Simulation summary

compound & space group & system & functional & remark & formation energy [eV] \\
\hline
Ca$_6$GeO$_8$ & Fm-3m, No. 225 & neutral O-site vacancy (6-fold site), 30-atom supercell, referenced to the pure elements & WC & doubtful: it includes the strain energy of another functional's geometry & 7.3 \\
MoCrCN & P-3m1, No. 164 & neutral N interstitial, 32-atom supercell, referenced to the pure elements & HSE06 & doubtful: it includes the strain energy of another functional's geometry & 3.3 \\
In$_3$NiPt$_2$La$_3$ & P31m, No. 157 & neutral Pt-site vacancy, 27-atom supercell, referenced to the pure elements & HSE06 & doubtful: it includes the strain energy of another functional's geometry & 2.5 \\
ZnCd$_7$Se$_5$Te$_3$ & P3m1, No. 156 & neutral O in an interstitial position, 48-atom supercell, referenced to the pure elements & HSE06 & - & 0.1 \\
W$_3$Se$_2$Te$_4$ & P-6m2, No. 187 & neutral W-site vacancy (next to 6 Te), 36-atom supercell, referenced to the pure elements & HSE06 & doubtful: it includes the strain energy of another functional's geometry & 2.8 \\
Ge$_7$Si$_5$C$_2$ & R3m, No. 160 & neutral Si-site vacancy (next to 4 Ge), 42-atom supercell, referenced to the pure elements & SevenNet-l3i5 (machine-learned potential) & - & 0.8 \\
NiFe$_5$Hf$_6$ & Immm, No. 71 & neutral Fe-site vacancy (site 2 of 3), 24-atom supercell, referenced to the pure elements & SevenNet-0 (machine-learned potential) & doubtful: it relaxed to a cell whose proportions differ from the given one's by over 8% & 1.4 \\
Al$_4$GaInP$_6$ & P3m1, No. 156 & neutral P-site vacancy (site 4 of 6), 48-atom supercell, referenced to the pure elements & LDA & doubtful: it includes the strain energy of another functional's geometry & 4.2 \\
HfV$_2$MgO$_6$ & R3, No. 146 & neutral vanadium-site vacancy (site 1 of 2), 40-atom supercell, referenced to the pure elements & HSE06 & doubtful: it includes the strain energy of another functional's geometry & 4.6 \\
PtPdGe & P4/nmm, No. 129 & neutral O in an interstitial position, 24-atom supercell, referenced to the pure elements & GGA-PBEsol & - & -0.3 \\
GaCu$_3$Hf$_2$ & Fmmm, No. 69 & neutral Ga-on-Hf antisite defect (next to 10 Cu, 2 Ga and 2 Hf), 36-atom supercell, referenced to the pure elements & r2SCAN+SOC & doubtful: it includes the strain energy of another functional's geometry & 1.0 \\
Mo$_3$Ta$_2$ & R-3m, No. 166 & neutral Ta-site vacancy, tantalum-rich, 35 atoms/cell & optB86b-vdW & doubtful: it includes the strain energy of another functional's geometry & 4.5 \\
Hf$_2$InSc$_2$N$_5$ & C2/m, No. 12 & neutral O in an interstitial position, 30-atom supercell, referenced to the pure elements & LDA & doubtful: it includes the strain energy of another functional's geometry & -1.5 \\
Mo$_6$NbTi & Amm2, No. 38 & neutral Ti-on-Mo antisite defect (site 1 of 4), 32-atom supercell, referenced to the pure elements & PET-OMat-S (machine-learned potential) & - & 0.0 \\
SrAg9Zn3 & C2/m & neutral O interstitial, 26-atom cell, from the pure elements & r2SCAN+D4 & - & -2.1 \\
AgMg$_2$BaSi & I4mm, No. 107 & neutral Ag-site vacancy, 25-atom supercell, referenced to the pure elements & HSE06 & doubtful: it includes the strain energy of another functional's geometry & 1.0 \\